First-principles data

La3Pt2CuIn3 in P-62m by DFT (PBEsol) → density of states within about 0.4 eV of the Fermi level 0.581 states/eV per atom
delta-Pd2Al3, substitutional tungsten impurity at the aluminum site (W(Al)) (6-fold site), 3.7% W doping by r2SCAN meta-GGA → density of states within about 0.4 eV of the Fermi level 0.289 states/eV per atom
W2AlGe3 in Amm2 by DFT-LDA → density of states within about 0.4 eV of the Fermi level 0.334 states/eV per atom
TiTaCo3Cu in R3m, substitutional niobium impurity at the titanium site (Nb(Ti)), sublattice concentration 1/4 by HSE06 hybrid DFT → density of states within about 0.4 eV of the Fermi level 0.608 states/eV per atom
HfZrIr4Zn2 in P4/mmm by HSE06 hybrid DFT (remark: doubtful) → density of states within about 0.4 eV of the Fermi level 0.085 states/eV per atom
Ni2SnSb in Pmmn, substitutional cadmium impurity at the antimony site (Cd(Sb)), sublattice concentration 1/8 by vdW-DF2 → density of states within about 0.4 eV of the Fermi level 0.496 states/eV per atom
TaNb2WS8 in R3m, substitutional bromine impurity at the sulfur site (Br(S)) (site 5 of 8), sublattice concentration 1/24 by r2SCAN meta-GGA → density of states within about 0.4 eV of the Fermi level 0.489 states/eV per atom
Ti4GeN3 in P63/mmc, substitutional carbon impurity at the nitrogen site (C(N)) (site 1 of 2), 16.7% C doping by MGGAC → density of states within about 0.4 eV of the Fermi level 0.405 states/eV per atom
LaIr2Ga2 in I4/mmm, neutral Ga vacancy, 25-atom cell by r2SCAN-L → density of states within about 0.4 eV of the Fermi level 0.528 states/eV per atom
MnCoPt6 in P4/mmm by r2SCAN meta-GGA (remark: not the ground state) → density of states within about 0.4 eV of the Fermi level 0.761 states/eV per atom, spin polarisation near the Fermi level -3.98 %, largest spin moment on one atom 4.144 μB
Hf2TaS4Se2 in P-1, substitutional antimony impurity at the selenium site (Sb(Se)), sublattice concentration 1/8 by rev-vdW-DF2 → density of states within about 0.4 eV of the Fermi level 0.296 states/eV per atom
Ca3Ni4Si4 in I-43m, neutral silicon vacancy (V(Si)), 33-atom simulation cell by r2SCAN meta-GGA → density of states within about 0.4 eV of the Fermi level 0.475 states/eV per atom
fluorite-type PtSn2, substitutional copper impurity at the platinum site (Cu(Pt)), sublattice concentration 1/8 by DFT-LDA → density of states within about 0.4 eV of the Fermi level 0.382 states/eV per atom
Zr6CoGa2 in P-62m, Ta substituting for Zr (14-fold site), 8.33% Ta by HSE06 hybrid DFT → density of states within about 0.4 eV of the Fermi level 0.710 states/eV per atom
A15 V3Sn, substitutional iridium impurity at the vanadium site (Ir(V)), sublattice concentration 1/24 by r2SCAN+SOC → density of states within about 0.4 eV of the Fermi level 1.053 states/eV per atom
WCoGe2Si2 in P4/mmm by GAM → density of states within about 0.4 eV of the Fermi level 0.370 states/eV per atom
AsP3 in R3m, neutral phosphorus vacancy (V(P)) (site 3 of 3), 64-atom simulation cell by optB88-vdW → density of states within about 0.4 eV of the Fermi level 0.157 states/eV per atom
Sc3Ir2Cu in P4/mmm by DFT (PBEsol) → density of states within about 0.4 eV of the Fermi level 0.496 states/eV per atom
ZrNbAlC in P63mc by HSE06 hybrid DFT → density of states within about 0.4 eV of the Fermi level 0.263 states/eV per atom
La2Pt3As in Fmmm, substitutional phosphorus impurity at the arsenic site (P(As)), sublattice concentration 1/6 by r2SCAN meta-GGA → density of states within about 0.4 eV of the Fermi level 0.435 states/eV per atom
θ-TaN in P-6m2, Y substituting for Ta, 1 in 18 by r2SCAN meta-GGA → density of states within about 0.4 eV of the Fermi level 0.241 states/eV per atom
CaCuPtGe2 in I-4m2, substitutional hafnium impurity at the calcium site (Hf(Ca)), sublattice concentration 1/5 by DFT (PBEsol) → density of states within about 0.4 eV of the Fermi level 0.433 states/eV per atom
Ni4AuGa3 in P4/mmm by HSE06 hybrid DFT → density of states within about 0.4 eV of the Fermi level 0.358 states/eV per atom
La2Sc2In2O in I4/mmm by r2SCAN+SOC (remark: doubtful: the average over energy may be far from the value at the Fermi level itself, and can even change the other way) → density of states within about 0.4 eV of the Fermi level 0.562 states/eV per atom
NiNb2S4Se2, substitutional antimony impurity at the sulfur site (Sb(S)) (next to 3 Nb) in a sheet, sublattice concentration 1/12 by r2SCAN meta-GGA → density of states within about 0.4 eV of the Fermi level 0.264 states/eV per atom
L12 NbIr3, substitutional antimony impurity at the iridium site (Sb(Ir)), sublattice concentration 1/24 by DFT (PBEsol) → density of states within about 0.4 eV of the Fermi level 0.414 states/eV per atom
La4AgZn2Al in R-3m by DFT (PBEsol) → density of states within about 0.4 eV of the Fermi level 0.923 states/eV per atom
rhombohedral MoB2, substitutional palladium impurity at the molybdenum site (Pd(Mo)), 7.14% Pd doping by r2SCAN meta-GGA → density of states within about 0.4 eV of the Fermi level 0.250 states/eV per atom
GaB4P4Sb in Imm2, neutral boron vacancy (V(B)) (site 3 of 4), 50-atom simulation cell by HSE12s → density of states within about 0.4 eV of the Fermi level 0.117 states/eV per atom
MnCo2Al in Fm-3m, substitutional copper impurity at the cobalt site (Cu(Co)), 25% Cu doping by DFT (PBEsol) → density of states within about 0.4 eV of the Fermi level 0.607 states/eV per atom, spin polarisation near the Fermi level 26.47 %, net spin moment of the cell 8.425 μB, largest spin moment on one atom 2.847 μB
Zr15C10N2O3 in P-1, dopants far apart by AM05 → density of states within about 0.4 eV of the Fermi level 0.305 states/eV per atom
PdRhSe3 in R-3, substitutional niobium impurity at the rhodium site (Nb(Rh)), sublattice concentration 1/6 by HSE06 hybrid DFT → density of states within about 0.4 eV of the Fermi level 0.434 states/eV per atom